| Formula | System | Method | a_iso(¹⁷O) [MHz] | Anisotropic part b of the ¹⁷O hyperfine interaction (A∥ = a_iso + 2b) [MHz] | e²qQ/h for ¹⁷O [MHz] | ηQ | net unpaired spin inside the atomic Voronoi polyhedron [electrons] | Atomic s spin population ρs (PAW sphere) [electrons] |
|---|---|---|---|---|---|---|---|---|
| α-quartz silicon(IV) oxide | C_Si–Cuᵢ pair, charge +2, spin 1/2, about C1 symmetry, nucleus: O with 2 Si at 1.63 to 1.65 Å, 2.41 Å from the atom with the most spin | hybrid DFT (HSE06) | -14.9 | -4.94 | -4.70 | 0.62 | 0.025 | 0.002 |